Computed values

[RPBE//r2SCAN+rVV10] clean Si(001) (2×1) with two atomic layers of Ge on top, neutral Te atom on Si's site, slab model with a 2.36 nm² lateral cell (remark: r2SCAN+rVV10 missed its lab check; includes a rearrangement of the surface; may include the trapping of the dopant's carrier; the dopant has lost some of that site's bonds): segregation energy from the ninth atomic layer to the fourth atomic layer (under a dimer row) (negative if favourable) = -0.93 eV